Simulation summary

ordered Sc8Se0.5S0.5 (P-62m, #189)
functional: PBEsol
average DOS within approximately ±0.4 eV of the Fermi level: 1.206 states/eV per atom
energy of mixing ΔE_mix (reference states: Sc8Se and Sc8S, both in space group P-62m): 2.118 meV/atom

Ca3Ga3Ni2 (P-1, #2)
functional: vdW-DF2
average DOS within approximately ±0.4 eV of the Fermi level: 0.527 states/eV per atom

CsCl-type YbZn, Al incorporated on the Zn sublattice, 1 in 16
functional: HSE12s
remark: doubtful
average DOS within approximately ±0.4 eV of the Fermi level: 0.505 states/eV per atom

Cd4SSe3 (C2/m), neutral H interstitial, 32-atom cell
functional: LDA
average DOS within approximately ±0.4 eV of the Fermi level: 0.091 states/eV per atom

Ba4O12Sn3Sr (Im-3m, #229), neutral Ba vacancy defect, 40-atom cell
functional: PBEsol
average DOS within approximately ±0.4 eV of the Fermi level: 0.866 states/eV per atom

AlAs2In3N2 (Cm, #8), Ge incorporated on the In sublattice (next to 1 N), 1 in 12
functional: HSE06
average DOS within approximately ±0.4 eV of the Fermi level: 0.070 states/eV per atom

Ag5Au6Ge (Immm, #71)
functional: r2SCAN
average DOS within approximately ±0.4 eV of the Fermi level: 0.284 states/eV per atom

Ca2HfSb4Zr (P2/m, #10), Bi incorporated on the Sb sublattice (next to 3 Ca, 1 Hf and 2 Zr), 1 in 16
functional: v2-sregTM
average DOS within approximately ±0.4 eV of the Fermi level: 0.254 states/eV per atom